First-principles data

Formula; Symmetry; Case; Method; Density of states within about 0.2 eV of the Fermi level [states/eV per atom]; Energy relative to the unstrained cell [meV/atom]; Mean in-plane stress, positive in tension [GPa]
Ir8Ge; I4/mmm; +3% biaxial strain in (110), no Poisson relaxation; PBEsol; 1.227; 51.97; 18.20